First-principles data

hydrogen–oxygen-vacancy complex in the vicinity of the Si(001)–SiO₂ interface, 5.3 Å from interface 1 on the amorphous SiO₂ side / HSE06 hybrid DFT (remark: one site in one model; the defect moves or rebonds away from this site; not checked against measurements) / binding energy of H relative to an interstitial H 2.3 Å into the amorphous SiO₂, EF at the conduction-band minimum of Si (positive = bound): -0.19 eV